DFT-HSE06 gives Sr3Ga3Ge2TaO14 in P321 (+3% biaxial strain in the (0001) plane, other dimensions held) a calculated band gap Eg of 5.07 eV. DFT-HSE06 predicts that BeMgO2 in I-42d has a calculated band gap Eg of 6.53 eV. DFT-HSE06 predicts that CoN2 in Pnnm has a calculated band gap Eg of 0.00 eV. DD-r2SCANH gives fluorosilane in P21/c a calculated band gap Eg of 10.51 eV.